Computed values

formula	space group	case	theory	remark	substitutional energy [eV]
CsAgCl3	I4/mmm	K substituting for Cs, 1 in 6	MACE-MPA-0 (machine-learned potential)	-	0.3
monoclinic In4Ga2Te3Se3	Cm, No. 8	arsenic on the tellurium site (AsTe) (next to 2 Ga and 1 In), 1/9 substitution	PET-OMAD-S+D3(BJ) (machine-learned potential)	-	0.6
hexagonal vanadium(II) sulfide	P-6m2, No. 187	indium on the vanadium site (In_V), 1/18 substitution	PBEsol	-	4.5
skippenite (Bi2Se2Te)	R-3m, No. 166	platinum on the bismuth site (PtBi), 1/14 substitution	rev-vdW-DF2	doubtful	1.0
tetragonal RuAl2	I4/mmm, No. 139	arsenic on the ruthenium site (AsRu), 1/9 substitution	AM05	doubtful: it includes the strain energy of another functional's geometry	3.6
NbTe3	-	tantalum on the niobium site (TaNb) in a sheet, 1/8 substitution	r2SCAN	-	0.4
hexagonal Mg6ZnAl	P-6m2, No. 187	mercury on the aluminum site (HgAl), 1/6 substitution	optPBE-vdW	doubtful: it includes the strain energy of another functional's geometry	-0.5
w-aluminium nitride	-	chromium on the aluminum site (CrAl), 1/36 substitution	SevenNet-0 (machine-learned potential)	-	2.7
tetragonal platinum	I4/mmm, No. 139	substitutional beryllium (BePt), 1/36 substitution	r2SCAN+SOC	doubtful: it includes the strain energy of another functional's geometry	-1.1
orthorhombic YCuS2	P212121, No. 19	nitrogen on the sulfur site (NS) (site 1 of 2), 1/16 substitution	HSE06	doubtful: it includes the strain energy of another functional's geometry	3.2
Ca2BiAsO6	Cmc21	Sb substituting for Bi, 1 in 4	r2SCAN	-	-0.2
hexagonal Cr4GeC2P	P-6m2, No. 187	selenium on the phosphorus site (SeP), 1/4 substitution	r2SCAN	-	0.4
Ru2FeAl	R-3m	Co substituting for Fe, 1 in 8	r2SCAN	doubtful: it includes the strain energy of another functional's geometry	0.8
cubic perovskite BaMoO3	Pm-3m	Hf substituting for Mo, 1 in 8	HSE06	doubtful	-5.1
HfFeZn4	F-43m	Ti substituting for Hf, 1 in 4	OFR2	doubtful: it includes the strain energy of another functional's geometry	0.4
monoclinic ordered Cd0.5Zn0.5Te	C2, No. 5	silver on the cadmium site (AgCd) (site 2 of 3), 1/9 substitution	SG4	-	1.1